Relaxed structures from a DFT study of an O vacancy near the interface of La-doped HfO2/SiO2 on Si(001)

They can include metastable forms and reference structures, such as a clean host or a free molecule. Learned potentials proposed many of the starting structures, and made any amorphous part.

A reaction's end (H5Hf29La4O127Si122, charge +1), relaxed in r2SCAN:
287
Lattice="10.8885 0 0 0 10.8885 0 -0.2157 0.2866 38.3443" pbc="T T T"
Si 7.337 1.507 0.146
Si 6.417 6.607 0.318
Si 3.557 9.48 0.285
Si 9.237 3.975 0.46
Si 4.29 4.356 0.508
Si 1.643 7.022 0.466
Si 9.937 10.04 0.502
Si 0.674 0.966 0.599
Si 5.522 2.636 1.494
Si 5.316 8.332 1.516
Si 8.002 5.516 1.697
Si 10.871 8.215 1.653
Si 2.497 0.05 1.758
Si 8.241 0.099 1.793
Si 10.749 2.791 1.809
Si 2.773 5.531 1.856
Si 4.027 1.427 2.931
Si 6.717 4.068 3.035
Si 9.433 6.886 2.984
Si 6.721 9.607 2.956
Si 1.306 4.155 3.074
Si 4.079 6.993 3.104
Si 9.434 1.497 3.24
Si 1.253 9.547 3.159
Si 5.355 0.071 4.343
Si 2.69 2.779 4.378
Si 5.395 5.514 4.387
Si 10.797 5.534 4.382
Si 8.077 8.245 4.354
Si 10.81 0.069 4.491
Si 8.043 2.83 4.52
Si 2.66 8.245 4.489
Si 4.005 4.173 5.748
Si 1.328 1.434 5.79
Si 6.675 1.42 5.789
Si 9.458 4.197 5.796
Si 1.269 6.868 5.785
Si 6.763 6.867 5.757
Si 4.03 9.629 5.785
Si 9.416 9.59 5.774
Si 8.068 0.064 7.126
Si 5.338 2.812 7.135
Si 10.822 2.811 7.122
Si 2.638 5.505 7.126
Si 5.386 8.236 7.114
Si 10.801 8.25 7.131
Si 2.675 0.081 7.163
Si 8.111 5.544 7.164
Si 9.439 1.438 8.469
Si 3.998 1.462 8.524
Si 1.285 4.16 8.498
Si 6.724 4.162 8.492
Si 4.009 6.878 8.474
Si 9.464 6.909 8.518
Si 1.288 9.602 8.502
Si 6.727 9.601 8.496
Si 5.389 0.101 9.848
Si 10.827 0.115 9.84
Si 8.058 2.769 9.848
Si -0.055 5.541 9.85
Si 2.615 2.8 9.873
Si 5.365 5.527 9.853
Si 2.652 8.222 9.857
Si 8.09 8.261 9.863
Si 9.455 4.144 11.134
Si 3.993 4.15 11.202
Si 6.733 6.89 11.215
Si 4.025 9.625 11.169
Si 9.45 9.661 11.178
Si 6.694 1.445 11.287
Si 1.268 1.461 11.27
Si 1.311 6.858 11.256
Si 8.095 5.449 12.494
Si 5.381 8.299 12.546
Si 10.815 8.306 12.504
Si 8.125 0.103 12.606
Si 5.255 2.796 12.643
Si 10.758 2.862 12.594
Si 2.668 5.444 12.627
Si 2.699 10.97 12.56
Si 9.476 6.853 13.755
Si 6.689 4.168 13.906
Si 4.048 6.899 13.874
Si 1.299 9.654 13.88
Si 9.418 1.523 14.002
Si 6.756 9.632 13.954
Si 3.899 1.432 14.11
Si 1.282 4.086 14.058
Si 0.306 0.49 15.105
Si 0.223 5.88 15.127
Si 7.923 7.934 15.097
Si 2.485 8.069 15.143
Si 5.63 5.803 15.208
Si 5.616 0.313 15.303
Si 7.76 2.635 15.318
Si 1.968 2.204 15.408
O 1.349 6.978 15.594
O 6.796 6.888 15.685
O 6.692 1.465 15.785
H 5.027 5.235 16.443
O 8.848 8.415 16.371
O 3.183 8.588 16.54
H -0.085 10.91 16.455
O 10.444 5.482 16.564
O 8.209 3.444 16.68
O 5.069 10.477 16.676
O 1.989 2.403 17.083
Si 3.792 9.808 17.389
O 2.642 10.88 17.661
Si 8.88 8.36 17.963
Si 10.493 5.686 18.139
Si 8.142 3.979 18.194
Si 1.941 1.303 18.3
O 7.202 5.298 18.396
O 7.407 8.002 18.53
O 9.407 9.79 18.464
O 9.846 7.15 18.577
O 0.42 0.834 18.717
O 9.611 4.456 18.71
O 1.076 5.692 18.803
O 4.257 9.238 18.85
O 7.579 2.779 19.108
O 5.167 6.752 19.105
Si 6.788 6.647 19.189
Si 10.306 10.691 19.462
O 2.673 1.777 19.66
Si 4.261 7.901 19.776
O 5.788 0.921 19.915
O 3.235 4.737 20
Si 2.049 5.83 20.079
O 2.781 7.293 20.074
Si 6.614 2.247 20.274
O 0.295 9.531 20.264
O 9.393 0.59 20.508
O 5.588 3.517 20.573
O 7.234 6.67 20.75
O 2.768 10.24 20.945
Si 4.259 4.246 21.131
O 5.031 8.516 21.093
Hf 4.784 10.663 21.161
O 0.756 3.036 21.312
O 1.12 5.622 21.419
O 9.561 4.917 21.543
La 9.936 7.35 21.471
Si 1.345 9.751 21.507
Hf 2.145 1.657 21.607
O 7.445 2.098 21.666
O 8.496 9.172 21.652
H 3.45 3.364 22.007
Si 0.124 4.344 21.97
O 4.839 5.4 22.093
Hf 8.372 0.269 22.168
O 0.896 0.226 22.314
Hf 6.81 8.29 22.33
O 3.987 1.098 22.412
La 7.362 4.606 22.406
O 1.193 8.461 22.393
O 6.343 10.399 22.397
O 7.923 6.796 23.088
O 0.026 4.115 23.562
O 9.571 0.562 23.655
O 2.693 6.741 23.707
O 10.27 7.421 23.743
O 1.992 2.019 23.786
Hf 4.535 6.276 23.928
O 5.368 8.026 23.858
O 5.441 2.66 24.057
O 7.617 9.073 24.312
O 6.318 5.151 24.407
Hf 1.206 7.821 24.433
Hf 0.493 0.788 24.492
Hf 3.846 1.618 24.545
O 1.355 9.89 24.944
Hf 8.695 7.442 24.957
O 4.285 10.611 24.979
O 0.816 6 25.438
Hf 5.958 9.57 25.353
Hf 10.726 4.264 25.52
O 9.023 5.471 25.597
Hf 6.053 3.657 25.725
O 10.482 2.115 25.754
O 4.226 5.736 25.85
O 7.727 2.793 26.214
O 9.863 8.444 26.242
O 2.292 0.974 26.329
O 4.36 2.662 26.349
O 2.278 7.881 26.275
O 4.785 8.573 26.63
Hf 2.841 9.812 26.555
O 6.722 10.777 26.716
O 1.535 3.962 26.8
Hf 2.341 5.887 26.781
O 7.418 7.432 26.797
O 6.41 4.988 27.327
Hf 9.16 1.935 27.393
Hf 5.416 6.777 27.376
O 9.849 4.043 27.529
Hf 8.364 5.487 27.577
O 9.689 10.883 27.751
Hf 3.259 1.96 27.89
Hf 9.004 8.819 27.983
O 4.091 10.837 27.97
O 3.811 5.884 28.289
O 1.694 9.62 28.331
O 1.085 6.096 28.386
Hf 6.17 0.313 28.58
O 9.272 6.851 28.692
O -0.117 2.092 28.774
Hf 0.678 4.012 28.8
O 7.607 1.811 28.903
O 5.022 2.071 29.119
O 7.441 9.606 29.103
O 2.52 3.374 29.179
Hf 0.323 11.028 29.247
O 5.78 7.192 29.302
O 2.251 0.897 29.541
O 8.05 4.669 29.453
O 10.33 9.14 29.505
Hf 1.105 7.704 29.687
O 3.175 7.989 29.727
Hf 3.238 10.004 29.948
Hf 6.716 3.304 30.159
Hf 4.105 6.155 30.246
O 5.247 10.177 30.168
O 5.117 4.432 30.513
O -0.046 4.618 30.636
Hf 6.457 8.596 30.658
O 2.152 5.808 30.84
Hf 9.092 5.87 30.864
O 8.087 7.569 30.921
O -0.167 7.134 31.055
O 1.498 9.271 31.123
O -0.109 0.525 31.223
La 3.586 2.319 31.195
O 6.133 2.007 31.662
O 5.057 7.436 31.739
O 1.18 2.892 31.757
Si 1.338 4.675 31.797
O 3.337 10.885 31.838
O 7.857 4.265 31.867
La 9.727 8.939 32.033
Si 0.048 1.795 32.226
O 9.44 2.351 32.327
O 2.95 4.317 32.517
O 7.233 9.564 32.47
O 9.258 6.536 32.958
Si 8.476 3.39 33.099
O 0.646 5.211 33.145
Hf 2.269 9.705 33.051
Si 6.03 1.964 33.289
Si 4.588 7.437 33.314
O 3.055 7.929 33.34
O 4.809 3.033 33.596
O 0.533 1.335 33.72
O 4.773 5.868 33.744
O 5.756 0.454 33.797
Si 3.962 4.451 33.779
O 7.37 2.56 33.936
Si 10.151 5.601 33.902
O 0.289 9.729 33.853
Si 6.457 9.852 33.882
O 5.461 8.568 34.089
O 9.316 4.231 34.167
O 3.04 10.659 34.599
Si 0.037 11.073 34.788
O 9.409 0.516 35.243
O 3.223 4.433 35.179
O 7.381 9.877 35.219
O 10.533 6.198 35.339
Si 2.615 0.391 36.011
O 2.735 2.009 36.011
O 0.996 10.968 36.083
Si 8.233 10.813 36.243
Si 2.485 3.568 36.319
O 0.939 4.057 36.332
Si 0.098 5.411 36.68
O 7.243 0.981 37.016
O 3.482 10.624 37.221
H 6.838 7.413 37.424
O 9.041 9.959 37.361
O 9.679 4.999 37.511
O 0.976 6.473 37.493
H 0.802 1.803 37.623
O 3.163 3.932 37.715
O 8.021 3.119 38.189
O 5.085 5.759 38.187
O 2.411 8.481 38.225

A reaction's end (H5Hf29La4O127Si122, charge +1), relaxed in r2SCAN:
287
Lattice="10.8885 0 0 0 10.8885 0 -0.2157 0.2866 38.3443" pbc="T T T"
Si 7.339 1.501 0.143
Si 6.41 6.603 0.315
Si 3.558 9.478 0.295
Si 9.236 3.972 0.455
Si 4.287 4.35 0.515
Si 1.645 7.022 0.471
Si 9.94 10.036 0.507
Si 0.674 0.964 0.601
Si 5.524 2.632 1.495
Si 5.315 8.328 1.519
Si 8 5.514 1.692
Si 10.873 8.213 1.658
Si 2.495 0.049 1.762
Si 8.241 0.097 1.794
Si 10.748 2.791 1.808
Si 2.773 5.531 1.86
Si 4.025 1.428 2.931
Si 6.716 4.068 3.034
Si 9.429 6.885 2.982
Si 6.719 9.607 2.956
Si 1.303 4.156 3.074
Si 4.078 6.993 3.107
Si 9.432 1.499 3.239
Si 1.25 9.548 3.163
Si 5.353 0.071 4.343
Si 2.687 2.78 4.377
Si 5.394 5.514 4.387
Si 10.793 5.535 4.381
Si 8.075 8.246 4.353
Si 10.807 0.071 4.49
Si 8.041 2.832 4.519
Si 2.659 8.246 4.492
Si 4.002 4.175 5.746
Si 1.325 1.436 5.788
Si 6.672 1.422 5.787
Si 9.454 4.199 5.796
Si 1.264 6.869 5.785
Si 6.761 6.868 5.756
Si 4.027 9.632 5.786
Si 9.412 9.591 5.772
Si 8.065 0.066 7.124
Si 5.333 2.814 7.133
Si 10.819 2.813 7.12
Si 2.634 5.507 7.124
Si 5.383 8.238 7.112
Si 10.796 8.253 7.129
Si 2.67 0.084 7.162
Si 8.107 5.546 7.163
Si 9.435 1.441 8.466
Si 3.994 1.465 8.521
Si 1.28 4.163 8.495
Si 6.718 4.166 8.489
Si 4.004 6.881 8.471
Si 9.459 6.913 8.516
Si 1.282 9.606 8.5
Si 6.725 9.604 8.495
Si 5.384 0.104 9.843
Si 10.82 0.119 9.839
Si 8.052 2.773 9.843
Si 10.83 5.546 9.845
Si 2.609 2.803 9.871
Si 5.36 5.532 9.85
Si 2.647 8.226 9.852
Si 8.087 8.264 9.863
Si 9.448 4.151 11.125
Si 3.985 4.158 11.197
Si 6.727 6.896 11.214
Si 4.021 9.627 11.163
Si 9.445 9.666 11.18
Si 6.688 1.449 11.28
Si 1.262 1.464 11.266
Si 1.305 6.864 11.251
Si 8.092 5.456 12.49
Si 5.373 8.303 12.546
Si 10.815 8.312 12.503
Si 8.112 0.106 12.604
Si 5.252 2.804 12.632
Si 10.747 2.869 12.584
Si 2.661 5.454 12.623
Si 2.696 10.971 12.551
Si 9.47 6.864 13.752
Si 6.685 4.173 13.896
Si 4.041 6.902 13.876
Si 1.305 9.655 13.882
Si 9.408 1.529 13.989
Si 1.267 4.1 14.045
Si 6.742 9.637 13.958
Si 3.892 1.442 14.092
Si 0.299 0.496 15.083
Si 0.21 5.89 15.128
Si 7.915 7.941 15.097
Si 5.626 5.803 15.204
Si 2.485 8.067 15.159
Si 5.598 0.326 15.3
Si 7.751 2.638 15.308
Si 1.96 2.217 15.374
O 1.342 6.982 15.601
O 6.788 6.892 15.681
O 6.681 1.47 15.778
H 5.021 5.227 16.432
O 8.837 8.425 16.371
H 10.788 10.909 16.425
O 10.415 5.496 16.556
O 3.191 8.571 16.565
O 8.201 3.448 16.665
O 5.029 10.51 16.679
O 1.994 2.422 17.048
Si 3.753 9.835 17.383
O 2.563 10.87 17.618
Si 8.873 8.372 17.964
Si 10.471 5.693 18.134
Si 1.878 1.312 18.244
Si 8.116 4.001 18.172
O 7.181 5.329 18.337
O 7.398 8.029 18.532
O 9.417 9.791 18.468
O 0.336 0.907 18.613
O 9.833 7.161 18.577
O 9.579 4.472 18.704
O 1.051 5.687 18.787
O 4.212 9.319 18.888
O 5.122 6.809 18.952
O 7.544 2.823 19.102
Si 6.734 6.663 19.13
Si 10.296 10.751 19.43
O 2.609 1.719 19.626
Si 4.214 7.887 19.715
O 5.742 0.953 19.798
O 3.242 4.789 19.968
O 2.726 7.332 20.014
Si 2.044 5.836 20.051
Si 6.525 2.291 20.225
O 0.353 9.668 20.251
O 9.354 0.633 20.461
O 5.533 3.555 20.564
O 7.121 6.658 20.71
O 5.016 8.455 21.031
Hf 4.787 10.572 20.958
O 2.815 10.264 21.102
Si 4.037 4.042 21.215
O 0.732 3.114 21.254
O 1.104 5.686 21.405
O 9.541 4.978 21.545
La 9.966 7.406 21.454
Hf 2.247 1.92 21.573
O 7.344 2.085 21.63
O 8.475 9.169 21.605
Si 1.32 9.908 21.559
Si 0.107 4.41 21.954
Hf 8.314 0.276 22.091
O 4.663 5.274 22.15
O 0.904 0.413 22.298
O 4.176 1.145 22.323
La 7.265 4.651 22.271
Hf 6.779 8.279 22.284
O 6.307 10.375 22.252
O 1.055 8.64 22.465
H 4.906 1.716 22.679
O 7.882 6.796 23.054
O 0.046 4.125 23.542
O 9.496 0.552 23.599
O 2.648 6.933 23.735
O 10.236 7.371 23.728
O 2.04 2.029 23.826
O 5.363 8.002 23.822
Hf 4.445 6.279 23.879
O 5.389 2.467 24.137
O 6.259 5.078 24.339
O 7.578 9.091 24.277
Hf 0.419 0.816 24.379
Hf 1.112 7.914 24.482
Hf 3.72 1.62 24.817
Hf 8.643 7.433 24.914
O 1.304 9.994 25.007
O 4.225 10.586 24.998
Hf 5.919 9.547 25.337
O 0.803 6.024 25.427
Hf 10.717 4.289 25.497
O 9.003 5.472 25.588
O 10.491 2.128 25.714
Hf 6.084 3.625 25.681
O 4.178 5.784 25.822
O 7.752 2.769 26.191
O 9.86 8.432 26.182
O 2.194 7.929 26.328
O 2.393 1.023 26.439
O 4.372 2.752 26.458
O 4.743 8.56 26.625
Hf 2.848 9.814 26.599
O 6.686 10.744 26.714
O 1.515 4 26.801
Hf 2.315 5.922 26.773
O 7.391 7.44 26.754
O 6.405 4.977 27.273
Hf 5.4 6.758 27.346
Hf 9.186 1.937 27.375
O 9.841 4.044 27.526
Hf 8.355 5.486 27.567
O 9.705 10.883 27.742
Hf 9.027 8.82 27.948
Hf 3.327 1.975 28.019
O 4.124 10.812 28.033
O 3.804 5.873 28.277
O 1.081 6.108 28.404
O 1.714 9.645 28.376
Hf 6.207 0.28 28.596
O 9.259 6.864 28.657
O -0.085 2.091 28.754
Hf 0.689 4.02 28.786
O 7.627 1.804 28.893
O 7.46 9.573 29.091
O 5.06 2.048 29.192
O 2.528 3.393 29.233
O 5.785 7.171 29.28
Hf 0.338 11.034 29.255
O 8.038 4.675 29.451
O 10.344 9.138 29.489
O 2.277 0.902 29.604
Hf 1.12 7.713 29.699
O 3.193 7.987 29.74
Hf 3.268 9.998 29.982
Hf 6.733 3.286 30.179
Hf 4.112 6.133 30.232
O 5.283 10.163 30.205
O 5.136 4.419 30.523
O -0.031 4.604 30.637
Hf 6.466 8.557 30.648
O 2.169 5.805 30.856
Hf 9.102 5.851 30.869
O 8.1 7.546 30.924
O -0.166 7.123 31.044
O -0.105 0.523 31.225
O 1.506 9.258 31.153
La 3.6 2.297 31.282
O 6.158 2.005 31.697
O 5.071 7.405 31.737
O 1.189 2.885 31.786
Si 1.35 4.667 31.801
O 7.884 4.25 31.876
O 3.361 10.858 31.877
La 9.733 8.928 32.032
Si 0.058 1.782 32.242
O 9.448 2.329 32.356
O 2.964 4.308 32.539
O 7.252 9.545 32.47
O 9.269 6.527 32.959
Si 8.495 3.383 33.12
O 0.661 5.216 33.146
Hf 2.278 9.674 33.078
Si 6.054 1.958 33.322
Si 4.608 7.418 33.315
O 3.072 7.901 33.352
O 4.819 3.02 33.623
O 0.551 1.307 33.727
O 5.783 0.445 33.815
Si 3.978 4.446 33.802
O 4.8 5.853 33.76
Si 10.168 5.601 33.906
O 0.293 9.703 33.868
Si 6.477 9.837 33.881
O 7.385 2.571 33.97
O 5.476 8.556 34.083
O 9.34 4.228 34.178
O 3.05 10.643 34.617
Si 0.045 11.051 34.799
O 9.418 0.505 35.248
O 3.241 4.431 35.202
O 7.398 9.856 35.222
O 10.546 6.204 35.341
Si 2.619 0.384 36.023
O 2.73 2.003 36.01
O 1.002 10.952 36.095
Si 8.24 10.801 36.246
Si 2.486 3.562 36.329
O 0.943 4.058 36.329
Si 0.102 5.411 36.682
O 7.248 0.971 37.014
O 3.49 10.629 37.235
H 6.828 7.41 37.42
O 9.047 9.95 37.367
O 9.68 4.996 37.506
O 0.979 6.469 37.501
H 0.801 1.799 37.624
O 3.153 3.916 37.733
O 8.022 3.115 38.183
O 5.078 5.754 38.186
O 2.411 8.481 38.227

A reaction's end (H5Hf29La4O127Si122, charge +1), relaxed in HSE06:
287
Lattice="10.8885 0 0 0 10.8885 0 -0.2157 0.2866 38.3443" pbc="T T T"
Si 7.338 1.504 0.17
Si 6.416 6.604 0.339
Si 3.551 9.47 0.304
Si 9.234 3.969 0.475
Si 4.298 4.352 0.531
Si 1.635 7.021 0.488
Si 9.931 10.034 0.536
Si 0.667 0.952 0.633
Si 5.527 2.631 1.514
Si 5.309 8.325 1.533
Si 8.004 5.513 1.712
Si 10.871 8.213 1.68
Si 2.496 0.041 1.779
Si 8.235 0.097 1.817
Si 10.742 2.784 1.828
Si 2.77 5.525 1.869
Si 4.027 1.422 2.943
Si 6.719 4.064 3.048
Si 9.431 6.881 2.999
Si 6.714 9.602 2.968
Si 1.303 4.149 3.085
Si 4.075 6.988 3.116
Si 1.252 9.544 3.179
Si 9.43 1.494 3.258
Si 5.352 0.066 4.353
Si 2.688 2.773 4.384
Si 5.393 5.51 4.392
Si 10.795 5.528 4.391
Si 8.073 8.242 4.361
Si 10.808 0.067 4.501
Si 8.04 2.828 4.534
Si 2.658 8.239 4.501
Si 4.003 4.17 5.749
Si 1.327 1.43 5.795
Si 6.671 1.415 5.794
Si 9.457 4.193 5.802
Si 1.266 6.862 5.791
Si 6.76 6.862 5.759
Si 4.027 9.625 5.791
Si 9.412 9.586 5.777
Si 8.066 0.06 7.125
Si 5.334 2.809 7.134
Si 10.821 2.806 7.122
Si 2.636 5.5 7.125
Si 5.384 8.231 7.112
Si 10.797 8.247 7.129
Si 2.672 0.077 7.164
Si 8.108 5.541 7.163
Si 9.437 1.434 8.465
Si 3.995 1.459 8.519
Si 1.282 4.156 8.492
Si 6.722 4.159 8.486
Si 4.007 6.873 8.469
Si 9.461 6.907 8.512
Si 1.284 9.598 8.497
Si 6.725 9.597 8.49
Si 5.388 0.099 9.835
Si 10.825 0.111 9.831
Si 8.055 2.766 9.838
Si 5.364 5.524 9.843
Si 10.831 5.539 9.837
Si 2.648 8.217 9.846
Si 2.611 2.796 9.864
Si 8.087 8.258 9.853
Si 9.453 4.142 11.117
Si 4.023 9.623 11.149
Si 3.99 4.147 11.185
Si 1.307 6.853 11.242
Si 6.732 6.887 11.202
Si 9.446 9.658 11.164
Si 6.691 1.442 11.273
Si 1.264 1.458 11.257
Si 8.095 5.445 12.475
Si 5.379 8.299 12.523
Si 10.81 8.3 12.483
Si 2.699 10.967 12.536
Si 8.123 0.102 12.587
Si 5.25 2.792 12.622
Si 10.755 2.861 12.575
Si 2.666 5.44 12.605
Si 9.476 6.847 13.738
Si 4.043 6.899 13.844
Si 1.294 9.653 13.847
Si 6.684 4.164 13.878
Si 6.754 9.63 13.93
Si 9.414 1.526 13.978
Si 1.284 4.081 14.032
Si 3.897 1.427 14.084
Si 0.307 0.492 15.067
Si 0.23 5.874 15.104
Si 7.915 7.929 15.069
Si 2.481 8.072 15.109
Si 5.622 5.801 15.172
Si 5.614 0.311 15.279
Si 7.753 2.634 15.293
Si 1.971 2.198 15.377
O 6.785 6.885 15.642
O 1.351 6.978 15.555
O 6.688 1.463 15.754
O 8.831 8.402 16.349
H 5.021 5.234 16.407
H -0.086 10.908 16.413
O 10.472 5.468 16.545
O 3.175 8.599 16.5
O 5.064 10.473 16.646
O 8.197 3.451 16.651
O 1.995 2.39 17.051
Si 3.79 9.804 17.362
O 2.651 10.88 17.648
Si 8.884 8.344 17.938
Si 10.499 5.677 18.117
Si 8.137 3.981 18.164
Si 1.932 1.297 18.271
O 7.205 5.299 18.388
O 9.42 9.77 18.429
O 9.851 7.138 18.547
O 7.42 7.994 18.523
O 0.408 0.82 18.661
O 9.606 4.452 18.681
O 1.076 5.684 18.795
O 4.254 9.222 18.816
O 7.564 2.781 19.069
O 5.178 6.753 19.103
Si 6.796 6.646 19.183
Si 10.309 10.682 19.422
O 2.63 1.771 19.647
Si 4.267 7.904 19.761
O 5.76 0.956 19.91
O 3.229 4.733 19.996
Si 2.049 5.833 20.066
O 2.791 7.287 20.055
Si 6.609 2.268 20.248
O 0.301 9.538 20.24
O 9.388 0.58 20.457
O 5.605 3.552 20.557
O 7.239 6.67 20.744
O 2.773 10.237 20.936
Si 4.266 4.259 21.117
O 5.036 8.531 21.072
Hf 4.78 10.676 21.153
O 0.764 3.055 21.33
O 1.12 5.638 21.406
La 9.943 7.364 21.487
Si 1.344 9.759 21.484
Hf 2.142 1.665 21.605
O 7.455 2.121 21.628
O 9.571 4.937 21.558
O 8.509 9.174 21.66
H 3.491 3.35 21.997
Si 0.134 4.364 21.979
Hf 8.378 0.284 22.126
O 4.828 5.412 22.083
O 0.891 0.232 22.287
Hf 6.814 8.31 22.332
O 6.364 10.41 22.35
O 3.972 1.087 22.417
La 7.361 4.641 22.362
O 1.182 8.476 22.377
O 7.919 6.805 23.09
O 9.563 0.589 23.619
O 0.046 4.139 23.569
O 2.701 6.769 23.705
O 10.268 7.458 23.747
O 1.988 2.001 23.787
Hf 4.534 6.282 23.926
O 5.376 8.027 23.857
O 5.469 2.563 24.101
O 7.605 9.08 24.311
O 6.286 5.098 24.366
Hf 1.212 7.842 24.425
Hf 0.471 0.795 24.47
Hf 3.838 1.588 24.573
O 1.353 9.914 24.945
Hf 8.696 7.459 24.96
O 4.299 10.587 25.005
O 0.817 6.023 25.432
Hf 5.967 9.545 25.393
Hf 10.73 4.283 25.525
O 9.028 5.49 25.607
Hf 6.068 3.625 25.712
O 10.487 2.118 25.755
O 4.218 5.777 25.852
O 7.744 2.794 26.238
O 2.342 0.976 26.342
O 2.257 7.905 26.273
O 9.833 8.468 26.254
O 4.359 2.679 26.361
Hf 2.85 9.819 26.569
O 4.767 8.564 26.652
O 1.521 4.002 26.802
Hf 2.333 5.916 26.783
O 7.394 7.445 26.78
O 6.73 10.746 26.756
O 6.411 4.992 27.302
Hf 9.175 1.943 27.411
Hf 5.41 6.771 27.386
O 9.854 4.051 27.538
Hf 8.359 5.487 27.578
O 9.694 10.893 27.784
Hf 3.296 1.948 27.915
Hf 9.002 8.83 28.004
O 4.106 10.826 28
O 3.803 5.896 28.295
O 1.087 6.113 28.397
O 1.709 9.623 28.36
Hf 6.185 0.298 28.616
O 9.246 6.858 28.692
O -0.098 2.098 28.775
Hf 0.695 4.02 28.801
O 7.612 1.81 28.923
O 5.034 2.057 29.145
O 7.449 9.599 29.144
O 2.529 3.364 29.175
O 5.779 7.184 29.319
Hf 0.331 11.034 29.269
O 8.042 4.672 29.456
O 10.342 9.14 29.514
O 2.263 0.898 29.558
Hf 1.112 7.716 29.703
O 3.175 7.986 29.77
Hf 3.244 10.006 29.97
Hf 6.718 3.301 30.176
O 5.254 10.158 30.194
Hf 4.107 6.15 30.253
O 5.113 4.421 30.519
O -0.039 4.611 30.642
Hf 6.46 8.577 30.686
O 2.162 5.773 30.852
Hf 9.099 5.865 30.866
O 8.095 7.561 30.946
O -0.166 7.128 31.053
O 1.497 9.279 31.143
O -0.117 0.533 31.236
La 3.582 2.329 31.21
O 6.122 2.011 31.678
O 1.179 2.884 31.775
Si 1.334 4.661 31.81
O 5.063 7.412 31.762
O 7.864 4.262 31.869
O 3.331 10.897 31.852
La 9.734 8.918 32.048
Si 0.043 1.793 32.246
O 9.442 2.358 32.35
O 2.941 4.297 32.548
O 7.255 9.548 32.501
O 9.274 6.543 32.968
Si 8.472 3.395 33.111
Hf 2.273 9.716 33.07
O 0.637 5.199 33.152
Si 6.028 1.96 33.302
Si 4.593 7.431 33.335
O 3.07 7.946 33.356
O 4.806 3.024 33.612
O 0.519 1.325 33.736
O 5.777 0.446 33.805
Si 3.957 4.438 33.803
O 4.757 5.861 33.769
O 7.364 2.569 33.942
Si 10.151 5.601 33.914
O 0.287 9.725 33.863
Si 6.471 9.843 33.904
O 5.476 8.558 34.102
O 9.299 4.244 34.178
O 3.033 10.671 34.62
Si 0.031 11.061 34.804
O 3.234 4.413 35.207
O 9.406 0.493 35.268
O 7.374 9.871 35.254
O 10.538 6.187 35.352
Si 2.605 0.387 36.035
O 2.72 2.002 36.051
O 0.988 10.96 36.097
Si 8.231 10.804 36.274
Si 2.491 3.563 36.351
O 0.952 4.066 36.367
Si 0.096 5.41 36.7
O 7.246 0.975 37.045
O 3.469 10.613 37.24
H 6.834 7.412 37.444
O 9.037 9.956 37.396
O 9.679 4.984 37.525
O 0.948 6.485 37.518
H 0.788 1.778 37.651
O 3.178 3.921 37.74
O 8.013 3.118 38.211
O 5.09 5.755 38.213
O 2.408 8.472 38.25
